First-principles data

At the DFT-PBE level, Al1 In2 Lu1 O6 (space group R3) (remark: doubtful: it includes the strain energy of another functional's geometry) shows an E_f of -2.29 eV/atom.
According to DFT-PBEsol, Ge3 Pt8 Si1 (space group Pmm2) has a volume of 15.2 Å³/atom.